First-principles data

Pm-3m SmRh(100) on I4/mmm Ba4Sb2O(001) by r²SCAN+rVV10 (remark: this method failed a lab check: work of separation) => ideal work of separation 1.73 J/m2